Within DFT (PBEsol), Ta2WOs (Fm-3m, cubic) is found to have a ρ_ph(300 K) along the highest-conductivity axis, with SOC of 11.27 μΩ-cm, a resistivity anisotropy ρ_max/ρ_min with SOC of 1, a Ziman resistivity ρ_e-ph at T = 77 K with spin-orbit coupling (SOC) of 1.61 μΩ-cm, a phonon-limited temperature coefficient of resistivity α (300 K, SOC included) of 0.36 % per K, a Drude relaxation time at 300 K with spin-orbit coupling of 32.7 fs and an unscreened plasma energy ħω_p (PBEsol, spin-orbit interaction included) of 3.64 eV.

CoPtBe2 (Fm-3m) was studied in DFT (PBEsol), where its ρ_ph(300 K) along the highest-conductivity axis, with SOC equals 3.27 μΩ-cm, its resistivity anisotropy ρ_max/ρ_min with SOC equals 1 and its electrical resistivity of a square nanowire 8 nm wide at 300 K (with SOC) equals 13.8 μΩ-cm.

Within DFT (PBEsol), HfTi2Os3 (P4/mmm, tetragonal) is found to have a ρ_ph(300 K) along the highest-conductivity axis, with SOC of 5.16 μΩ-cm, a resistivity anisotropy ρ_max/ρ_min with SOC of 1.03, a Ziman resistivity ρ_e-ph at T = 77 K with spin-orbit coupling (SOC) of 0.60 μΩ-cm, a phonon-limited temperature coefficient of resistivity α (300 K, SOC included) of 0.385 % per K, a Drude relaxation time at 300 K with spin-orbit coupling of 54.2 fs and an unscreened plasma energy ħω_p (PBEsol, spin-orbit interaction included) of 4.15 eV.

NbRe (Pm-3m, cubic) was studied in DFT (PBEsol), where its ρ_ph(300 K) along the highest-conductivity axis, with SOC equals 4.70 μΩ-cm, its resistivity anisotropy ρ_max/ρ_min with SOC equals 1 and its electrical resistivity of a square nanowire 8 nm wide at 300 K (with SOC) equals 21.8 μΩ-cm.